trigonal Ti2NbN3 (space group P-3m1, trigonal), sulfur atom occupying a nitrogen lattice site (next to 6 Ti), 1 out of 12 by PBE => electronic density of states near the Fermi level (within about 0.4 eV) 0.427 states/eV per atom
2H-SiGe by r²SCAN => cell volume per atom 21.3 Å3/atom
orthorhombic Sn3GeO8 (space group Pmmm, orthorhombic), neutral fluorine interstitial defect, 24-atom supercell by PW91 => computed widest gap in the density of states around E_F 1.025 eV, computed energy gap between occupied and unoccupied states 1.025 eV
wurtzite GaN (space group P63mc, hexagonal), neutral fluorine interstitial defect, 36-atom cell, N-rich growth conditions by PBE => E_form 1.26 eV
willemite-II Si3N4, boron atom occupying a silicon lattice site, 1 out of 12 by PBE => substitutional energy 2.42 eV
tetragonal ZrScN2 (space group P4/mmm, tetragonal) by PBE => mass density 5.821 g cm⁻³, average nearest-neighbour interatomic distance 2.267 Å, average distance d_avg from Sc to the 6 nearest atoms 2.271 Å, average distance d_avg from Zr to the 6 nearest atoms 2.271 Å
hexagonal AuAg(11-20) (space group P-6m2, hexagonal), 10.1-Å-thick slab by PBEsol => computed E_gap 0.00 eV
ZrTiSi2, (100) film, about 10 Å thick (on the ordered crystal's own axes) by PBEsol => electronic density of states near the Fermi level (within about 0.2 eV) 0.579 states/eV per atom
orthorhombic Al4PAs3 (space group Amm2, orthorhombic), neutral arsenic vacancy defect (site 2 of 2), 32-atom supercell by PBE => avg. 1NN radial relaxation around the defect (+ outward, − inward) -0.215 Å, largest host-atom relaxation distance 0.586 Å
rhombohedral Li3Al2(0001) (space group R-3m, rhombohedral), 9.4-Å-thick slab by LDA => electronic density of states near the Fermi level (within about 0.2 eV) 0.444 states/eV per atom
monoclinic TaNb3O10 (space group Cm, monoclinic) by PBEsol => mass density 5.344 g cm⁻³, average nearest-neighbour interatomic distance 1.927 Å, lattice parameter a 7.668 Å, b lattice parameter 7.712 Å, length of lattice vector c 6.793 Å, ∠(a, c) of the conventional cell 106.5 degrees
rhombohedral InGaAl2O6 (space group R3, rhombohedral), silicon atom occupying an indium lattice site, 1 out of 4 by SevenNet-0+D3(BJ) (machine-learned potential) => substitutional energy -1.95 eV
orthorhombic Ru5Si3 (space group Pbam, orthorhombic), neutral ruthenium vacancy defect (next to 8 Ru and 6 Si), 32-atom cell, Si-rich growth conditions by r²SCAN => E_form 1.33 eV
orthorhombic Ti2CN(100) (space group Pmmn, orthorhombic), 9.0-Å-thick slab by optB88-vdW => WF 3.90 eV
Ta2W2GeSi7 (space group Cm) by r²SCAN => ΔE_f -0.30 eV atom⁻¹
L12 AuPd3 (space group Pm-3m), (111) surface, 4.5 Å film by PBEsol => γ_surf 1.55 J/m2
wurtzite ZnO(10-10) (space group P63mc, hexagonal), 5.7-Å-thick slab by LDA (remark: doubtful: it includes the strain energy of another functional's geometry) => γ_surf 0.97 J/m2
zinc-blende GaBi (space group F-43m), (110) surface, 11.4 Å film by PBE (remark: doubtful) => electronic density of states near the Fermi level (within about 0.2 eV) 0.060 states/eV per atom
triclinic Al7P3Sb3As (space group P1, triclinic) by vdW-DF-cx => hole eff. mass (directional harmonic avg.) 0.308 m0
orthorhombic PtPd2Ni3Si3 (space group Amm2, orthorhombic), neutral palladium vacancy defect, relative to the pure elements, supercell of 36 atoms by PBEsol => E_form 1.81 eV
BAlN2, (11-20) film, about 9 Å thick (on the ordered crystal's own axes), with Sb for the outermost Al by PBEsol => computed lowest direct bandgap 3.195 eV
SbGaSe2Te (space group C2/m), sheet, 1 layer by vdW-DF-C09 => electronic density of states near the Fermi level (within about 0.2 eV) 0.306 states/eV per atom
MnP-type NiSi (space group Pnma), (100) surface, 5.1 Å film by PBEsol => γ_surf 2.39 J/m2
1T-TiSe2, two-dimensional crystal, 2-layer by PBE+D2 => electronic density of states near the Fermi level (within about 0.2 eV) 0.273 states/eV per atom